Crystal  System  Method  Remark  C_Q (e²qQ/h) of ¹⁷O [MHz]
amorphous InGaZnO4 (cooled at 270 K/ps)  O atom (bonded to 1 In, 1 Ga and 1 Zn; 3.31 Å from the defect) at interstitial H (charge -1; as a hydroxyl; nearest metals Ga at 2.4 Å, In at 2.5 Å, Zn at 2.6 Å, In at 2.7 Å and Zn at 2.7 Å)  LAK on r2SCAN geometries  such values missed their lab check; a learned potential made the glass; it may ionize in a larger cell; metals trap two of the electrons, and in HSE06 such forms are almost never as stable as charge +1; includes a lasting rearrangement of the glass  4.85